Simulation summary

| Compound | Space group | System | Method | Remark | Formation energy [eV] |
|---|---|---|---|---|---|
| Ca₂LiNSe | P4/mmm | neutral v_N, 40-atom simulation cell, with respect to the elemental phases | GGA-PBEsol | - | 3.1 |
| half-Heusler AsHfRh | - | neutral Rhᵢ, 24-atom simulation cell, with respect to the elemental phases | r2SCAN+rVV10 | doubtful: it includes the strain energy of another functional's geometry | 2.0 |
| GeSn₄Te₅ | C2/m | neutral Liᵢ, 30-atom simulation cell, with respect to the elemental phases | GGA-PBEsol | - | -0.3 |
| Cu₈HfIn₃ | P3m1 | neutral Hf_Cu (site 4 of 4), 36-atom simulation cell, with respect to the elemental phases | MACE-MPA-0 (machine-learned potential) | - | 0.8 |
| Rh₂Sn₂Sr | P4/nmm | neutral v_Rh (5-fold site), 30-atom simulation cell, with respect to the elemental phases | HSE | doubtful: it includes the strain energy of another functional's geometry | 1.5 |
| GeNi₃Si₂ | P2₁/m | neutral v_Ge, 24-atom simulation cell, with respect to the elemental phases | TM | doubtful: it includes the strain energy of another functional's geometry | 1.8 |
| Cd₆HgSe₇ | R3m | neutral v_Se (site 4 of 7), 42-atom simulation cell, with respect to the elemental phases | PBEsol+D3(BJ) | doubtful: it includes the strain energy of another functional's geometry | 3.2 |
| In₂Pd₃S₂ | R-3m | neutral Oᵢ, 28-atom simulation cell, with respect to the elemental phases | MACE-MPA-0 (machine-learned potential) | - | -0.5 |
| Pd6BiO8 | Fm-3m | neutral Bi-on-Pd antisite, 30-atom cell, from the pure elements | GGA-PBEsol | - | -0.7 |
| HfSbY | P4/nmm | neutral v_Hf, 24-atom simulation cell, with respect to the elemental phases | HSE | doubtful: it includes the strain energy of another functional's geometry | 1.3 |
| As₂Ga₅NP₂ | Imm2 | neutral v_P, 30-atom simulation cell, with respect to the elemental phases | LDA | doubtful: it includes the strain energy of another functional's geometry | 3.1 |
| MoN₃Nb₂ | P-6m2 | neutral v_Mo, 48-atom simulation cell, with respect to the elemental phases | GGA-PBEsol | - | -0.5 |
| Cs₂I₄Te | I4/mmm | neutral v_Cs, 28-atom simulation cell, with respect to the elemental phases | MACE-MPA-0 (machine-learned potential) | - | 2.9 |
| Ta2Pd | P4/nmm | neutral Ta vacancy (next to 1 Pd and 13 Ta), 24-atom cell, Ta-rich | HSE | doubtful: it includes the strain energy of another functional's geometry | 3.6 |
| AlCrPt₂ | P4/mmm | neutral Cr_Pt, 32-atom simulation cell, with respect to the elemental phases | GGA-PBEsol | doubtful | 1.0 |
| Ge₂IrNiSi₂ | R-3m | neutral Si_Ir, 24-atom simulation cell, with respect to the elemental phases | GGA-PBEsol | - | 1.7 |